DFT-r2SCAN gives the (001) surface of ScTi5N3 (Imma) an electron work function of 3.2 eV.

DFT-r2SCAN gives the (100) surface of Ru2Ir2Si3P (P21/c) an electron work function of 5.3 eV.

r2SCAN+rVV10 predicts that a (010)-oriented orthorhombic Ba2O surface (Ibam) has an electron work function of 2.5 eV.

DFT-r2SCAN gives a (001)-oriented tetragonal Mg2Rh2Al surface (I4/mmm) an electron work function of 2.7 eV.

DFT-r2SCAN gives a (170)-oriented orthorhombic SrRuSn2 surface (Cmcm) an electron work function of 3.1 eV.

DFT-r2SCAN gives a (10-11)-oriented rhombohedral Ta4MnAl7 surface (R-3m) an electron work function of 4.3 eV.

In experiments on LaNi5 (phase not stated), the work function is 3.47 eV (1200 to 1450 K, thermionic, at maximum emission current, thermionic emission). DFT-r2SCAN predicts that a (11-21)-oriented CaCu5-type lanthanum pentanickel surface has an electron work function of 3.7 eV.

DFT-r2SCAN gives the (101) surface of HfTaSi (Pnma) an electron work function of 4.1 eV.

DFT-r2SCAN predicts that a (001)-oriented tetragonal Sc2BiO surface (P4/nmm) has an electron work function of 3.2 eV.

DFT-r2SCAN gives a (001)-oriented orthorhombic IrCu2Zn surface (Cmcm) an electron work function of 5.1 eV.

DFT-PBEsol gives a (11-2)-oriented monoclinic ScTi2Ir3 surface (C2/m) an electron work function of 4.2 eV.

DFT-r2SCAN gives a (013)-oriented orthorhombic YPd4Cu6Au2 surface (Immm) an electron work function of 4.4 eV.

DFT-r2SCAN predicts that a (010)-oriented monoclinic YMg5 surface (P2_1/m) has an electron work function of 3.7 eV.

DFT-r2SCAN predicts that a (10-1)-oriented monoclinic TiV2N3 surface (C2/m) has an electron work function of 3.1 eV.

DFT-r2SCAN predicts that a (100)-oriented tetragonal Cr2SnO6 surface (P4_2/mnm) has an electron work function of 6.5 eV.

DFT-r2SCAN predicts that a (010)-oriented monoclinic NaTi2Nb2N5 surface (C2/m) has an electron work function of 2.4 eV.

DFT-r2SCAN gives a (100)-oriented orthorhombic PdB surface (Cmcm) an electron work function of 5.0 eV.

DFT-r2SCAN predicts that a (100)-oriented orthorhombic NaNb2O4 surface (Pnnm) has an electron work function of 1.6 eV.

DFT-PBEsol gives a (01-13)-oriented trigonal Ca4Cu2Te3 surface (P-3m1) an electron work function of 3.2 eV.

DFT-r2SCAN gives a (121)-oriented orthorhombic TaW2Co2NiB3 surface (Pnma) (spin polarisation off) an electron work function of 4.6 eV.

DFT-PBEsol gives a (11-22)-oriented hexagonal magnesium diboride surface an electron work function of 3.9 eV.

DFT-r2SCAN predicts that a (112)-oriented tetragonal Pt3Ge surface (I4/mcm) has an electron work function of 5.1 eV.

r2SCAN+rVV10 gives a (100)-oriented monoclinic AgIrTe4 surface (P2/m) an electron work function of 5.2 eV.

DFT-r2SCAN predicts that a (105)-oriented tetragonal Ni2Pt7 surface (I4/mmm) has an electron work function of 5.2 eV.